DFT results

## F-43m AlP(110) on P2/c GdTaO4(001)
r²SCAN+rVV10 results
interface separation energy: 1.14 J/m2
d<sub>min</sub> (film–substrate): 1.78 Å
interface dipole: 1.06 eV

## Hf<sub>3</sub>Si<sub>2</sub> (111) deposited on AlN (10-10)
r²SCAN+rVV10 results
d<sub>min</sub> (film–substrate): 2.16 Å
interface dipole: 0.590 eV

## P (010)/orthorhombic CsPbBr<sub>3</sub> (010)
r²SCAN+rVV10 with HSE06 band edges results
valence-band offset (film minus the substrate): 0.784 eV
conduction-band offset (film minus the substrate): -0.490 eV

## NaBr (100) deposited on LaN (100)
r²SCAN+rVV10 results
interface separation energy: 0.321 J/m2
d<sub>min</sub> (film–substrate): 2.78 Å
interface dipole: -0.0264 eV

## CaF<sub>2</sub> (110) deposited on Lu<sub>2</sub>WO<sub>6</sub> (001)
r²SCAN+rVV10 results
interface separation energy: 1.90 J/m2
d<sub>min</sub> (film–substrate): 2.14 Å
interface dipole: -1.43 eV

## SrGe<sub>2</sub>As<sub>2</sub> (P4<sub>2</sub>mc, tetragonal)
r²SCAN results
volume per atom: 25 A^3/atom

## rhombohedral Al<sub>2</sub>O<sub>3</sub> (0001)/LaOF (101)
r²SCAN+rVV10 with HSE06 band edges results
valence-band offset (film minus the substrate): -0.0462 eV
conduction-band offset (film minus the substrate): 1.76 eV

## P6422 TaSi2(0001) on I4/mmm SnF4(001)
r²SCAN+rVV10 results
remark: this method failed a lab check: work of separation
interface separation energy: 1.33 J/m2

## Pd<sub>5</sub>B<sub>2</sub> (100) deposited on SnO<sub>2</sub> (101)
r²SCAN+rVV10 results
d<sub>min</sub> (film–substrate): 1.39 Å
interface dipole: -0.672 eV

## ZrBeSi (P6<sub>3</sub>/mmc, hexagonal), partner: Mg(0001)
r²SCAN results
work of adhesion at the interface with Mg(0001) calculated with the r2SCAN functional: 2.18 J/m2
ratio of work of adhesion to work of cohesion for the interface with Mg(0001) (DFT-r2SCAN): 1.79

## dicalcium nitride hydride (Fd-3m, cubic)
r²SCAN results
calculated minimum direct energy gap: 1.96 eV

## P3121 Se(10-10) on I-4 BAsO4(100)
r²SCAN+rVV10 with HSE06 band edges results
valence-band offset (film minus the substrate): 5.78 eV
conduction-band offset (film minus the substrate): 0.611 eV

## Re (0001)/W<sub>2</sub>C (111)
r²SCAN+rVV10 results
work of interfacial separation per unit area: 4.14 J/m2
W<sub>adh</sub> (upper limit 2 × metal surface energy): 4.14 J/m2
equilibrium wetting angle θ<sub>eq</sub>: 73.0 deg
metal–substrate distance: 1.68 Å

## hexagonal BN (0001) deposited on cubic C (110), coincidence cell 3
r²SCAN+rVV10 results
d<sub>min</sub> (film–substrate): 3.31 Å

## P-3m1 HfSe2(0001) on P41212 TeO2(110)
r²SCAN+rVV10 with HSE06 band edges results
valence-band offset (film minus the substrate): -0.0223 eV
conduction-band offset (film minus the substrate): -3.15 eV

## (100) Ca<sub>2</sub>Mg<sub>2</sub>Hf<sub>3</sub>ZrO<sub>12</sub> surface (P4<sub>1</sub>, tetragonal)
r²SCAN results
surface energy γ: 1.4 J/m2

## Fm-3m NaCl(100) on Pnma CaSnO3(010)
r²SCAN+rVV10 results
interface separation energy: 1.16 J/m2
d<sub>min</sub> (film–substrate): 2.30 Å
interface dipole: -0.611 eV

## hexagonal C (0001) deposited on K<sub>2</sub>Te (111)
r²SCAN+rVV10 results
d<sub>min</sub> (film–substrate): 3.15 Å
interface dipole: 0.837 eV

## TiWC<sub>2</sub> (P6<sub>3</sub>/mmc, hexagonal), partner: Ni(001)
r²SCAN results
work of adhesion at the interface with Ni(001) calculated with the r2SCAN functional: 3.64 J/m2

## NaBr (100) deposited on K<sub>3</sub>P (0001)
r²SCAN+rVV10 results
interface separation energy: 0.167 J/m2
d<sub>min</sub> (film–substrate): 3.38 Å
interface dipole: 0.111 eV

## trigonal dititanium carbide (R-3m, rhombohedral)
r²SCAN results
modulus of rigidity: 69 GPa
Young's modulus (Y): 179 GPa

## P-4m2 InGaP2(100) [zincblende (110)] on I-4 ZnIn2Se4(100)
r²SCAN+rVV10 results
interface separation energy: 0.558 J/m2
d<sub>min</sub> (film–substrate): 2.44 Å
interface dipole: 0.00747 eV

## (001) Th<sub>2</sub>Zr<sub>2</sub>Ir surface (I4/mmm, tetragonal)
r²SCAN results
surface energy γ: 0.8 J/m2

## Rh(001) on Al2O3(100) (β-gallia structure)
r²SCAN+rVV10 results
metal–substrate distance: 2.30 Å